DFT-r2SCAN run on La2B3Cl [No. 187] finished: intraband plasma frequency = 1.65 eV, root-mean-square Fermi velocity = 2.04 ×10⁵ m/s, electrical resistivity times electron MFP = 42.6 ×10⁻¹⁶ Ω m², lowest Drude plasma frequency = 1.63 eV, ħω_p (max) = 1.68 eV, resistivity–mean free path product along the best axis = 33.7 ×10⁻¹⁶ Ω m²
DFT-r2SCAN run on Ni14GaAl [No. 123] finished: intraband plasma frequency = 4.59 eV, root-mean-square Fermi velocity = 2.87 ×10⁵ m/s, electrical resistivity times electron MFP = 9.73 ×10⁻¹⁶ Ω m², lowest Drude plasma frequency = 4.17 eV, ħω_p (max) = 4.78 eV, resistivity–mean free path product along the best axis = 9.04 ×10⁻¹⁶ Ω m²
DFT-r2SCAN run on Sc6PSe2S3 [No. 12] finished: intraband plasma frequency = 3.38 eV, root-mean-square Fermi velocity = 4.64 ×10⁵ m/s, electrical resistivity times electron MFP = 21.2 ×10⁻¹⁶ Ω m², lowest Drude plasma frequency = 2.78 eV, ħω_p (max) = 3.96 eV, resistivity–mean free path product along the best axis = 16.1 ×10⁻¹⁶ Ω m²
r²SCAN+rVV10 run on LaZnBi2 [No. 129] finished: intraband plasma frequency = 4.56 eV, root-mean-square Fermi velocity = 7.80 ×10⁵ m/s, electrical resistivity times electron MFP = 20.4 ×10⁻¹⁶ Ω m², lowest Drude plasma frequency = 1.42 eV, ħω_p (max) = 5.49 eV, resistivity–mean free path product along the best axis = 14.2 ×10⁻¹⁶ Ω m²
DFT-r2SCAN run on CaTiPd2 [No. 123] finished: intraband plasma frequency = 4.24 eV, root-mean-square Fermi velocity = 4.21 ×10⁵ m/s, electrical resistivity times electron MFP = 12.7 ×10⁻¹⁶ Ω m², lowest Drude plasma frequency = 3.08 eV, ħω_p (max) = 4.71 eV, resistivity–mean free path product along the best axis = 11.0 ×10⁻¹⁶ Ω m²
DFT-r2SCAN run on La4YMg2 [No. 166] finished: intraband plasma frequency = 2.64 eV, root-mean-square Fermi velocity = 2.89 ×10⁵ m/s, electrical resistivity times electron MFP = 21.4 ×10⁻¹⁶ Ω m², lowest Drude plasma frequency = 2.32 eV, ħω_p (max) = 2.79 eV, resistivity–mean free path product along the best axis = 19.1 ×10⁻¹⁶ Ω m²
DFT-r2SCAN run on Sc3Au2Al4 [No. 12] finished: intraband plasma frequency = 3.43 eV, root-mean-square Fermi velocity = 3.81 ×10⁵ m/s, electrical resistivity times electron MFP = 17.3 ×10⁻¹⁶ Ω m², lowest Drude plasma frequency = 2.87 eV, ħω_p (max) = 4.15 eV, resistivity–mean free path product along the best axis = 12.7 ×10⁻¹⁶ Ω m²
DFT-r2SCAN run on ScRu2Al [No. 44] finished: intraband plasma frequency = 2.89 eV, root-mean-square Fermi velocity = 2.97 ×10⁵ m/s, electrical resistivity times electron MFP = 19.8 ×10⁻¹⁶ Ω m², lowest Drude plasma frequency = 2.52 eV, ħω_p (max) = 3.22 eV, resistivity–mean free path product along the best axis = 17.8 ×10⁻¹⁶ Ω m²
DFT-r2SCAN run on Zr3Pd4Zn2 [No. 12] finished: intraband plasma frequency = 2.92 eV, root-mean-square Fermi velocity = 3.00 ×10⁵ m/s, electrical resistivity times electron MFP = 18.6 ×10⁻¹⁶ Ω m², lowest Drude plasma frequency = 2.80 eV, ħω_p (max) = 3.01 eV, resistivity–mean free path product along the best axis = 17.1 ×10⁻¹⁶ Ω m²
DFT-r2SCAN run on Ti3Zn3O [No. 227] finished: intraband plasma frequency = 2.05 eV, root-mean-square Fermi velocity = 1.78 ×10⁵ m/s, electrical resistivity times electron MFP = 22.7 ×10⁻¹⁶ Ω m²
DFT-r2SCAN run on MnFePt6 [No. 123] finished: intraband plasma frequency = 5.60 eV, root-mean-square Fermi velocity = 5.41 ×10⁵ m/s, electrical resistivity times electron MFP = 9.79 ×10⁻¹⁶ Ω m², lowest Drude plasma frequency = 5.42 eV, ħω_p (max) = 5.69 eV, resistivity–mean free path product along the best axis = 9.42 ×10⁻¹⁶ Ω m²
DFT-r2SCAN run on CaAu4Sb [No. 216] finished: intraband plasma frequency = 3.62 eV, root-mean-square Fermi velocity = 5.27 ×10⁵ m/s, electrical resistivity times electron MFP = 20.2 ×10⁻¹⁶ Ω m²